When the gas-phase reaction Al(CH3CH(CH3)O)(CH3)2 + SiH3OH → Al(CH3CH(CH3)O)(OSiH3)(CH3) + CH4 (second reactant: a molecular model of a lone silanol, in its smallest model; surface modeled: silica) is calculated with ωB97X-D3(BJ), the d(Al–O) of the new bond in the first product is 1.69 Å, the Mayer bond order of the first product's new aluminum–oxygen bond is 1.12, the first product's Hirshfeld charge on aluminum is 0.67 e, the interatomic distance R(H-C) of the newly created bond in the second product is 1.10 Å and the MBO of the newly formed H–C bond in product 2 is 1.00.
When the intermediate in the aqueous cleavage of the Al-O bond of Al(OH)2(H2O)-OAl(OH)2(H2O) (a cluster model of Al2O3) by acetic acid (3 further explicit waters, etchant at 1 mol/L, a path on which the metal first binds the new group; at this point: with the bond whole and a new group other than water on the metal) is calculated with B3LYP-D4/C-PCM, the Al-O bond distance (bond to the leaving group) is 1.834 Å.
We ran B3LYP-D4/C-PCM on the second transition state in the aqueous cleavage of the Al-O bond of Al(OH)F(H2O)-OAl(OH)2(H2O) (a cluster model of Al2O3) by HF with H3O⁺ (3 further explicit waters, etchant at 1 mol/L, its parts already together, a path on which the metal first binds the new group; at this point: Al-O breaks) and found that its Al-O bond distance (bond to the leaving group) is 2.793 Å and its abs(ν_imag) is 98 cm-1.
When aqueous [Al(OH)(H2O)4-OH2]²⁺ (before any attack on the bond shown by the dash) is calculated with B3LYP-D4/C-PCM (remark: continuum solvation is poor at so high a charge), the Al-O bond distance (bond to the leaving group) is 1.950 Å.